Calculated properties

formula & functional & remark & log10 of the pseudo-first-order rate constant in s⁻¹ at 100 Pa of co-reactant and 200 °C & log10 of the pseudo-first-order rate constant in s⁻¹ at 100 Pa of co-reactant and 300 °C & log10 of the pseudo-first-order rate constant in s⁻¹ at 100 Pa of co-reactant and 400 °C \\
\hline
gas-phase reaction CrCp2 + HF → CrCpF + CpH & transition-state theory on CCSD(T)//PBE0-D3(BJ) & not checked against measurements; a ground state's spin is unsure; the program warned about an electronic state; the products need a change of spin; the barrier from the reactants' complex may be much higher & -10.1 & -7.7 & -6.1 \\
gas-phase reaction TaMe5 + H2O → TaMe4(OH) + CH4 & transition-state theory on ωB97M(2)//PBE0-D3(BJ) & not checked against measurements; the barrier from the reactants' complex may be much higher & 0.5 & 0.8 & 1.0 \\